Calculations on a shorted capacitor of polar (Pca21) Hf0.5Zr0.5O2 (001) between W(110) electrodes (8 cation planes thick, ordered alloy, bcc W strained to fit the film, abrupt single-domain model, polarization counted from cubic fluorite, with 1/2 O removed for each outermost cation at its top interface) with spin-polarized r2SCAN+rVV10 on geometries relaxed without spin (remark: not checked against measurements) yield an energy per unit area for upward polarization relative to downward of 0.22 J/m2.

With LDA on r2SCAN+rVV10 geometries, we obtain for tetragonal-phase (P4mm) PbTiO3(001) with SrO-terminated SrRuO3(001) top and bottom contacts shorted together (17 cation planes thick, ending in TiO2, cubic perovskite SrRuO3 strained to fit the film, abrupt single-domain model, with Hf in place of all the outermost cations at its top interface) (remark: not checked against measurements) an energy per unit area for upward polarization relative to downward of 0.40 J/m2.

With PBEsol with a finer k-mesh on r2SCAN+rVV10 geometries, we obtain for a shorted FeCAP made of (111)-oriented Pca21 Hf0.5Zr0.5O2 and Ru(0001) electrodes (6 cation planes thick, ordered alloy, hcp Ru strained to fit the film, abrupt single-domain model, polarization counted from cubic fluorite, with Nb in place of all the outermost cations and 1/2 O added for each outermost cation at its top interface) (remark: not checked against measurements) an energy per unit area for upward polarization relative to downward of -0.47 J/m2.

Calculations on a T-phase (P4mm) PbTiO3 (001) layer between two grounded Pt (001) contacts (17 cation planes thick, ending in TiO2, fcc Pt strained to fit the film, abrupt single-domain model, with Hf in place of all the outermost cations at its top interface) with PBEsol on r2SCAN+rVV10 geometries (remark: not checked against measurements) yield an energy per unit area for upward polarization relative to downward of -0.93 J/m2.